Computed values

Hf2Co (I4/mcm)
functional: LDA
DOS near E$_F$ (about ±0.2 eV): 1.034 states/eV per atom

GdMnCo4 (F-43m)
functional: LDA+U+SOC
remark: not the ground state
DOS near E$_F$ (about ±0.2 eV): 1.464 states/eV per atom
max. atomic spin moment m$_s$: 6.803 Bohr magnetons
magnitude of the largest atomic orbital magnetic moment: 0.092 Bohr magnetons

ZnPd$_2$Mg$_2$ (No. 71)
functional: optB88-vdW
DOS near E$_F$ (about ±0.2 eV): 0.302 states/eV per atom

SrMg2Rh (R3m)
functional: r2SCAN+SOC
DOS near E$_F$ (about ±0.2 eV): 0.459 states/eV per atom
mean Fermi speed: 5.304 10⁵ m/s

SnCGeSi$_5$ (No. 25), sheared by +4.5% between the [001] and [010] axes
functional: r²SCAN
DOS near E$_F$ (about ±0.2 eV): 0.063 states/eV per atom
E$_{strained}$ − E$_{unstrained}$: 9.050 meV per atom
τ$_{shear}$: 3.366 GPa

AlPd$_2$ (No. 36), at the lattice parameters of Au$_2$Al
functional: r2SCAN-L
DOS near E$_F$ (about ±0.2 eV): 0.369 states/eV per atom

AlCaSr (No. 129)
functional: r2SCAN+D3(BJ)
DOS near E$_F$ (about ±0.2 eV): 0.863 states/eV per atom

Ni$_3$Ba$_2$S$_5$ (No. 65)
functional: r²SCAN
DOS near E$_F$ (about ±0.2 eV): 0.351 states/eV per atom
spin polarisation of the electronic states near the Fermi level: -47.15 %
max. atomic spin moment m$_s$: 1.181 Bohr magnetons